Ru3Ir2Ag (P3m1); MACE-MPA-0 (machine-learned potential); bulk elastic modulus 263 GPa
PdPtSTe3 (No. 156); r²SCAN+D3(BJ); bulk elastic modulus 63 GPa
AlTaTiW (No. 216); PBEsol; bulk elastic modulus 191 GPa
AsInO2 (No. 166); HSE06; bulk elastic modulus 141 GPa
S2Se4TiZr2 (No. 156); rVV10; bulk elastic modulus 36 GPa
ordered Mg0.5Zn0.5S0.75Te0.25 (No. 38); MACE-MPA-0 (machine-learned potential); bulk elastic modulus 51 GPa
InSiSrZn2 (No. 107); PBEsol; bulk elastic modulus 61 GPa
ScPd2Ga2 (P-3m1); PET-OMAD-S (machine-learned potential); bulk elastic modulus 113 GPa
As2La3P (No. 71); PET-OMAD-S (machine-learned potential); bulk elastic modulus 74 GPa
Mo2PbSn3 (No. 42); PET-OMat-S (machine-learned potential); bulk elastic modulus 104 GPa
Ta5NbS4 (Cmmm); rVV10; bulk elastic modulus 80 GPa
Cu4PdSc (No. 216); PBEsol; bulk elastic modulus 153 GPa